CuAuSe<sub>4</sub> (space group P2/c) by r²SCAN → shortest Se–Se distance 2.40 Å, first-neighbor distance r(Cu–Se) 2.41 Å, first-neighbor distance r(Au–Se) 2.51 Å